Computed values

DFT (r2SCAN) run on Ni3Pd5 in P4/mmm finished: formation energy = 0.0 eV/atom
r2SCAN+rVV10 run on indium gallium arsenide (InGa3As4) in I-42m finished: formation energy = -0.4 eV/atom
DFT (r2SCAN) run on Pd6Ag5Zn in P2/m finished: formation energy = -0.2 eV/atom
DFT (r2SCAN) run on Er-Hg compound ErHg in Pm-3m finished: formation energy = -0.6 eV/atom
r2SCAN+rVV10 run on LiInSe2 in Pna21 finished: formation energy = -1.0 eV/atom
DFT (r2SCAN) run on Nb2TiHfLa4O6N6 in P1 finished: formation energy = -2.6 eV/atom
DFT (r2SCAN) run on Li-Ir compound Li2Ir in P6/mmm finished: formation energy = -0.2 eV/atom
hybrid DFT (HSE06) run on ZrSnTe3 in P21/m finished: formation energy = -0.7 eV/atom